First-principles data

According to r2SCAN-L, a neutral Ni vacancy in tetragonal Hf3Fe2Ni in P4/mmm (24-atom supercell, referenced to the pure elements) (remark: doubtful: it includes the strain energy of another functional's geometry) has a formation energy of 1.43 eV.
At the r2SCAN+rVV10 level, a neutral Ga vacancy (site 3 of 4) in orthorhombic Ga4Al3P4As3 in Imm2 (28-atom supercell, referenced to the pure elements) (remark: doubtful: it includes the strain energy of another functional's geometry) shows a formation energy of 4.29 eV.
At the r2SCAN level, a neutral Ge-on-Co antisite defect in tetragonal TiIrCoGe in I-4m2 (32-atom supercell, referenced to the pure elements) shows a formation energy of 2.24 eV.
At the OFR2 level, a neutral Sb vacancy (site 1 of 7) in triclinic In6AlSb7 in P1 (28-atom supercell, referenced to the pure elements) (remark: doubtful: it includes the strain energy of another functional's geometry) shows a formation energy of 2.68 eV.
At the SevenNet-0 (machine-learned potential) level, a neutral Cu vacancy (14-fold site) in Mg5RhCu4 in P4/mmm (40-atom cell, from the pure elements) shows a formation energy of 0.38 eV.
At the vdW-DF-cx level, a neutral Ba vacancy (site 2 of 2) in Ba3Ti2PbO9 in P-3m1 (30-atom cell, from the pure elements) (remark: doubtful: it includes the strain energy of another functional's geometry) shows a formation energy of 9.80 eV.
At the PBEsol level, a neutral Y vacancy in rhombohedral Y2Ir3Zn in R-3m (24-atom supercell, referenced to the pure elements) shows a formation energy of 3.12 eV.
According to optB86b-vdW, a neutral Zn vacancy (site 1 of 3) in monoclinic SrAg6Zn6 in C2/m (26-atom supercell, referenced to the pure elements) (remark: doubtful: it includes the strain energy of another functional's geometry) has a formation energy of 0.86 eV.
According to HSE06, a neutral H interstitial defect in tetragonal Ca2Ir2GaSi in P4mm (24-atom supercell, referenced to the pure elements) (remark: doubtful: it includes the strain energy of another functional's geometry) has a formation energy of -0.37 eV.
At the r2SCAN level, a neutral In vacancy in tetragonal BaAuIn2Ge in I4mm (25-atom supercell, referenced to the pure elements) shows a formation energy of 0.85 eV.
According to HSE06, a neutral Se vacancy in a sheet of Nb2CSSe (35-atom supercell, referenced to the pure elements) (remark: doubtful: it includes the strain energy of another functional's geometry) has a formation energy of 1.62 eV.
At the HSE06 level, a neutral Pb vacancy (next to 2 S, 3 Se and 1 Te) in triclinic Pb6S2Se3Te in P-1 (36-atom supercell, referenced to the pure elements) (remark: doubtful: it includes the strain energy of another functional's geometry) shows a formation energy of 2.44 eV.
According to PET-OMat-S (machine-learned potential), a neutral He interstitial in CaLaGaSi in Amm2 (28-atom cell, from the pure elements) has a formation energy of 0.08 eV.
At the OFR2 level, a neutral Ti vacancy in Ti2PdSi2 in P4/mbm (30-atom cell, from the pure elements) (remark: doubtful: it includes the strain energy of another functional's geometry) shows a formation energy of 2.55 eV.
At the r2SCAN level, a neutral Sb self-interstitial in orthorhombic B4P3Sb in Amm2 (64-atom supercell, referenced to the pure elements) (remark: doubtful: a label or description may not fit the structure that was computed) shows a formation energy of 7.14 eV.
According to MACE-MPA-0 (machine-learned potential), a neutral In vacancy in tetragonal Mn2FeInN in P4/mmm (30-atom supercell, referenced to the pure elements) has a formation energy of 1.71 eV.
At the SOGGA level, a neutral Pt-on-Au antisite defect in triclinic Pt2Au2Cu3 in P-1 (28-atom supercell, referenced to the pure elements) (remark: doubtful: it includes the strain energy of another functional's geometry) shows a formation energy of -0.05 eV.
According to PET-MAD-S 1.6 (machine-learned potential), a neutral Mg-on-Sr antisite defect in orthorhombic SrMg4Zn in Pmma (48-atom supercell, referenced to the pure elements) has a formation energy of 1.10 eV.
According to r2SCAN+D3(BJ), a neutral Hf vacancy (next to 3 S and 3 Se) in trigonal Hf2TiSSe5 in P3m1 (36-atom supercell, referenced to the pure elements) (remark: doubtful: the cell, or its vacuum, may be too small for this result) has a formation energy of 7.03 eV.
According to MS-B86bl, a neutral Ra vacancy in tetragonal LiRaAgAs2 in I-4m2 (25-atom supercell, referenced to the pure elements) (remark: doubtful: it includes the strain energy of another functional's geometry) has a formation energy of 3.02 eV.
At the HSE06 level, a neutral O interstitial defect in tetragonal ScZr2InN in P4/mmm (30-atom supercell, referenced to the pure elements) (remark: doubtful: it includes the strain energy of another functional's geometry) shows a formation energy of -3.92 eV.
At the PET-OMat-S (machine-learned potential) level, a neutral Mg vacancy (next to 3 In, 1 Ir, 4 Mg and 3 Pd) in hexagonal Mg4IrPdIn2 in P-6m2 (32-atom supercell, referenced to the pure elements) shows a formation energy of 0.82 eV.
At the PBEsol level, a neutral C interstitial defect in tetragonal Zn3GeSb4 in I-42m (32-atom supercell, referenced to the pure elements) shows a formation energy of 2.84 eV.
At the PBEsol level, a neutral Ba-on-Cu antisite defect in rhombohedral Ba3Cu3Si2 in R-3m (32-atom supercell, referenced to the pure elements) shows a formation energy of 1.94 eV.
According to PBEsol, a neutral Sb vacancy in rhombohedral Cs5CuSb2 in R-3m (32-atom supercell, referenced to the pure elements) (remark: doubtful) has a formation energy of 3.29 eV.
According to HSE06, a neutral S vacancy (site 1 of 3) in a sheet of TaWS3Se (36-atom supercell, referenced to the pure elements) (remark: doubtful: it includes the strain energy of another functional's geometry) has a formation energy of 3.72 eV.
According to HSE06, a neutral Au vacancy (site 1 of 2) in ZrAu3 in Pmmn (32-atom cell, Zr-rich) (remark: doubtful: it includes the strain energy of another functional's geometry) has a formation energy of 0.78 eV.
According to optB88-vdW, a neutral Mg vacancy (site 3 of 3) in monoclinic Ca6Mg5Al in C2/m (24-atom supercell, referenced to the pure elements) (remark: doubtful: it includes the strain energy of another functional's geometry) has a formation energy of 0.72 eV.
At the r2SCAN+rVV10 level, a neutral V vacancy (next to 4 Co and 4 V) in V5Co in Cmmm (36-atom cell, Co-rich) shows a formation energy of 2.84 eV.
At the r2SCAN level, a neutral Ca vacancy (site 2 of 2) in Ca2IrB in R3m (28-atom cell, from the pure elements) shows a formation energy of 1.70 eV.
According to r2SCAN+rVV10, a neutral Sn self-interstitial in monoclinic Hf4SnSe10 in C2/m (30-atom supercell, referenced to the pure elements) has a formation energy of 0.43 eV.
At the PET-OMat-S (machine-learned potential) level, a neutral Y vacancy in hexagonal YPt6B2 in P6/mmm (54-atom supercell, referenced to the pure elements) shows a formation energy of 5.49 eV.